When Pb4C3Ge (P-43m) is calculated with DFT (LDA), the softest optical mode frequency at q = 0 (negative if unstable) is 56.44 cm⁻¹.
When ordered Ga0.5Al0.5Sb (P-4m2) is calculated with MACE-MPA-0 (machine-learned potential), the softest optical mode frequency at q = 0 (negative if unstable) is 63.38 cm⁻¹.
We ran GFN1-xTB (tight binding) on MgTi2O4 (Fd-3m) (at 10 gigapascals) and found that its average DOS within approximately ±0.4 eV of the Fermi level is 0.862 states/eV per atom.
We ran DFT (r2SCAN) on Au3AsSe3 (R3c) and found that its ΔE_f is -0.09 eV per atom.
We ran DFT-PBEsol on H2Cd2SiO5 (Imm2) and found that its orientationally averaged effective hole mass (harmonic average) is 2.479 mₑ.
When SnSi2Ge3 (I-4m2) ((001)-plane biaxial strain: -1.5%) is calculated with GFN1-xTB (tight binding), the softest optical mode frequency at q = 0 (negative if unstable) is 43.13 cm⁻¹.
When Ge9Si (R3m) (-1% biaxial strain in the (0001) plane) is calculated with DFT (r2SCAN), the energy difference ΔE with respect to the unstrained lattice is 2.746 meV per atom and the ⟨σ_∥⟩ (tension positive) is -1.974 GPa.
We ran EAM (force field) on CoPtAl2 (Fm-3m) and found that its softest optical mode frequency at q = 0 (negative if unstable) is 129.0 cm⁻¹.